{"compound": "TaSr2O4", "space_group": "I4/mmm", "system": "+1.5% uniaxial strain along [100]", "method": "r2SCAN", "V/N [Å^3/atom]": 14.8}
{"compound": "CaBa2B6O12", "space_group": "R-3", "method": "PBEsol", "absorption edge at α = 10 μm⁻¹ [eV]": 6.533, "reflectance at 589 nm [%]": 7.872, "refractive index n (λ = 589 nm)": 1.780, "extinction coefficient k at 589 nm": 0.000, "refractive index n (λ = 193 nm)": 2.317, "extinction coefficient k at 193 nm": 0.111}
{"compound": "Mo3S4Se2", "space_group": "Cm", "system": "+3% biaxial strain in the (001) plane, other dimensions held", "method": "r2SCAN+D3(BJ)", "directional harmonic mean hole mass ⟨1/mh*⟩⁻¹ [m_e]": 0.762, "E_strain [meV atom⁻¹]": 15.60, "mean in-plane stress σ∥ (positive = tensile) [GPa]": 4.369}
{"compound": "Au5In", "space_group": "R32", "method": "AM05", "remark": "doubtful: it includes the strain energy of another functional's geometry", "ΔEf [eV/atom]": -0.08}
{"compound": "ordered Cs0.5Rb0.5MgSb0.75As0.25", "space_group": "I4mm", "system": "on the lattice of Cs2K2Mg4Sb3As", "method": "PBEsol", "elastic-constant Debye temperature TD [K]": 186.8}
{"compound": "AgPt7", "space_group": "Fm-3m", "method": "PBEsol", "polycrystalline P-wave velocity [km/s]": 4.306, "transverse sound velocity vt of the polycrystalline aggregate [km/s]": 2.007, "elastic-constant Debye temperature TD [K]": 272.0}
{"compound": "Pt2CeMgP2", "space_group": "P-3m1", "method": "PET-OMat-S (machine-learned potential)", "c44 [GPa]": 19.16, "νH": 0.382, "polycrystalline P-wave velocity [km/s]": 3.861, "transverse sound velocity vt of the polycrystalline aggregate [km/s]": 1.685, "elastic-constant Debye temperature TD [K]": 215.3}
{"compound": "Al7Co2Nb2Ta", "space_group": "Cm", "method": "r2SCAN", "V/N [Å^3/atom]": 14.8}